First-principles data

| crystal | space group | case | functional | result |
|---|---|---|---|---|
| cubic double perovskite barium iron molybdate | - | - | PBE | softest optical mode frequency at q = 0 (negative if unstable) 114.2 cm^-1 |
| B1 aluminum nitride | - | -1.6% biaxial strain in the (111) plane | PBE+D2 | softest optical mode frequency at q = 0 (negative if unstable) 495.1 cm^-1 |
| TaTiSi₂ | Cmmm, No. 65 | +1.6% biaxial strain in the (010) plane | LDA | softest optical mode frequency at q = 0 (negative if unstable) 38.37 cm^-1 |
| ordered AlAs₀.₅P₀.₅ | P3m1, No. 156 | +3% biaxial strain in the (10-10) plane, other dimensions held | SevenNet-0 (machine-learned potential) | softest optical mode frequency at q = 0 (negative if unstable) 106.7 cm^-1 |
| PbVCSn | P3m1, No. 156 | - | PET-OMat-S (machine-learned potential) | softest optical mode frequency at q = 0 (negative if unstable) 42.25 cm^-1 |
| ordered Ga₀.₅Al₀.₅P | P3m1, No. 156 | - | GFN1-xTB (tight binding) | softest optical mode frequency at q = 0 (negative if unstable) 63.53 cm^-1 |
| In₂Ga₂SSe₃ | P3m1, No. 156 | - | MACE-MPA-0+D3(BJ) (machine-learned potential) | softest optical mode frequency at q = 0 (negative if unstable) 19.35 cm^-1 |
| ordered Ge₀.₅Si₀.₅C | P-6m2, No. 187 | -1% uniaxial strain along [0001] | PBE+D3(BJ) | softest optical mode frequency at q = 0 (negative if unstable) 48.28 cm^-1; ε∞ (isotropic average) 9.357; directionally averaged long-wavelength refractive index 3.059 |
| BaPbHf₂O₆ | Amm2, No. 38 | - | MACE-MPA-0+D3(BJ) (machine-learned potential) | softest optical mode frequency at q = 0 (negative if unstable) -26.88 cm^-1 |
| VFeNi₆ | Cmmm, No. 65 | - | SevenNet-0 (machine-learned potential) | softest optical mode frequency at q = 0 (negative if unstable) 112.6 cm^-1 |
| In₂Ga₂As₃Sb | Pm, No. 6 | - | PET-MAD-S 1.6 (machine-learned potential) | softest optical mode frequency at q = 0 (negative if unstable) 37.80 cm^-1 |
| Ru₂Ni₂Cu₃Al₇ | P4mm, No. 99 | - | PET-OMat-S (machine-learned potential) | softest optical mode frequency at q = 0 (negative if unstable) 60.03 cm^-1 |